Within r2SCAN+rVV10, ZrO2, polar orthorhombic phase (Pca21) ((001)-oriented film, +1% biaxial strain) is found to have a mean Bader charge of Zr of 2.69 e and a mean Bader charge of O of -1.35 e.
polar orthorhombic (Pca21) HfO2 with Zr on 25% of the cation sites (stress-free, one quasi-random Hf24Zr8O64 cell) was studied in r2SCAN+rVV10, where its mean Bader charge of Zr equals 2.69 e, its mean Bader charge of Hf equals 2.73 e and its mean Bader charge of O equals -1.36 e.
polar orthorhombic (Pca21) ZrO2 with uncompensated vacancies on 4.69% of the O sites (stress-free, Zr32O61 cell) was studied in r2SCAN+rVV10, where its mean Bader charge of Zr equals 2.57 e and its mean Bader charge of O equals -1.35 e.
monoclinic P21/c-phase HfO2 containing Zr on 25% of the cation sites, with the dopants filling one cation plane and then the adjacent one, normal to the polar phase's c axis (no external stress, supercell composition Hf24Zr8O64) was studied in r2SCAN+rVV10, where its mean Bader charge of Zr equals 2.69 e, its mean Bader charge of Hf equals 2.72 e and its mean Bader charge of O equals -1.36 e.